Simulation summary

crystal & symmetry & system & functional & remark & result \\
\hline
TiN(100) (clean surface) & - & reaction MoO2Cl2 → MoO2Cl* + Cl* at a full inhibitor layer of CF3COOH (bound by CF3COOH → C2O2F3* + ½ H2; 5.6 per nm²), slab cell with a surface area of 1.78 nm² & r²SCAN+rVV10 & not checked against measurements & reaction energy from the separated reactants to the adsorbed products 2.52 eV \\
amorphous SiO2 with 4.1 OH per nm² & - & reaction O-H* + HfCl4 → O-HfCl3* + HCl at a full inhibitor layer of benzotriazole (bound by benzotriazole + OH* → C6H4N3* + H2O; 2.1 per nm²), less one molecule per cell,, 1.45 nm² cell, gas at 10 Pa & transition-state theory on r²SCAN+rVV10 & not checked against measurements; one patch of a glass that a learned potential made; the reference layer relaxed to a lower form; the slab has a lower form; with estimated vibrations & log10 of the site-normalized net reaction rate in s⁻¹ at 150 °C, with competing channels neglected -1.2; log10 of the site-normalized net reaction rate in s⁻¹ at 250 °C, with competing channels neglected 1.5; log10 of the site-normalized net reaction rate in s⁻¹ at 350 °C, with competing channels neglected 2.0 \\
a-In–Ga–Zn–O with cation ratio In:Ga:Zn = 2:1:1 & - & O atom (bonded to 2 In and 2 Ga; to 1 In and 2 Ga without the defect; 3.10 Å from the defect) at an O vacancy holding two H (charge +2; as one H on metal and a hydroxyl; the missing O was bonded to 1 In, 1 Ga and 2 Zn; nearest metals In at 1.8 Å, Zn at 2.0 Å, Zn at 2.2 Å, Ga at 2.4 Å and Zn at 3.6 Å) & DFT (r2SCAN) & not checked against measurements; a learned potential made the glass; without the cell's charged background, about 0.2 eV higher per unit of positive charge; with the core hole its sign may differ & initial-state O 1s core-level shift (CLS) from the mean O binding energy in the defect-free film -0.05 eV; ΔE$_{B}$(O 1s, initial state) with respect to the same site in the defect-free cell 0.04 eV \\
3C-SiC & F$\bar{4}$3m, #216 & point defect $\mathrm{B_{C}}$, defects of charge -1 at 1 × 10²⁰ cm⁻³, no scattering by free electrons or holes & r²SCAN + T-matrix and Boltzmann transport & this method missed its lab check on dopants that give free carriers; the defect's scattering is probably a little low; the change in the bonds probably reaches beyond the atoms calculated & lattice thermal conductivity reduction at 300 K 9.5 %; increase in inverse thermal conductivity at 300 K 0.21 m K/kW \\
gas-phase dissociative electron attachment e⁻ + dioxane → C4H7O2⁻ (SMILES [CH]1COCCO1) + H & - & parent molecule: 1,4-dioxane & r²SCAN-D4//ωB97X-D3(BJ) & not checked against measurements & thermochemical threshold at 0 K 3.67 eV \\
zinc-blende SiC (3C, F-43m) with 3.12% Ga substitution on the Si sublattice (1.5×10²¹ dopants/cm³) & - & periodic neutral impurities, r2SCAN lattice of the undoped host, spin-orbit coupling neglected & HSE06 on r²SCAN geometries & not checked against measurements & energy of the lowest VBM-derived level in the doped crystal relative to the undoped VBM -0.614 eV; SW of the lowest VBM sublevel 10 %; doping shift ΔE$_{v}$ of the second-lowest-energy component of the split VB edge 0.172 eV; SW of the 2nd-lowest VBM sublevel 88 % \\
P21/c Hf$_{0.5}$Zr$_{0.5}$O$_{2}$ with 6.25% of the cations replaced by Ge & - & +1% biaxial strain relative to the polar phase's (111) plane, lowest-energy orientation for this phase, one Hf$_{15}$Zr$_{15}$Ge$_{2}$O$_{64}$ SQS cell & DFT (r2SCAN) & not checked against measurements; the monoclinic phase is strongly distorted & energy difference from the polar Pca2_1 film, E − E$_{film}$(Pca2_1) 19.9 meV per formula unit \\
bulk solid phase of InF$_{3}$ & R-3c & etch reaction InF3(s) + 3 Hacac(g) → In(acac)3(g) + 3 HF(g) & rev-vdW-DF2//r²SCAN+rVV10 & only r2SCAN+rVV10 has a lab check's verdict & energy change of the overall reaction per etched atom 1.67 eV \\
Nb$_{2}$C & Pnma, #62 & r2SCAN-relaxed structure, b < c < a & hybrid DFT (HSE06) & - & ballistic-limit conductance per cross-sectional area, current crossing the (111) plane 0.188 ×10¹⁵ S/m² \\
the reaction CH3OH* → CH3O* + H* on Si-terminated Mo3Si(110) & - & - & r²SCAN+rVV10//rev-vdW-DF2 & the same calculation in rev-vdW-DF2 missed its lab check & activation barrier relative to the adsorbed reactant 0.87 eV; TS energy vs. gas-phase reactant 0.03 eV \\
one Zn atom on free-standing monolayer 1H-MoS2 with one S vacancy in the upper face & - & - & rev-vdW-DF2 on r²SCAN+rVV10 geometries & not checked against measurements; assumes that the spin changes freely & out-of-plane diffusion barrier across the sheet from the top side, from the landing site 4.94 eV; penetration barrier from below, relative to the landing site 4.57 eV \\
gaseous TiFCl2⁻ & - & anion of: dichlorofluorotitanium & ωB97M-V//ωB97X-D3(BJ) & - & ground-state spin multiplicity (2S + 1) 3 \\